Calculated properties

* CH8N4O4S [P-1, triclinic]: r²SCAN+rVV10 stiffness coefficient c44 7.3 GPa, stiffness coefficient c55 7.2 GPa, stiffness coefficient c66 26.9 GPa, stiffness coefficient c14 -1.2 GPa, stiffness coefficient c15 -0.5 GPa, stiffness coefficient c16 -0.9 GPa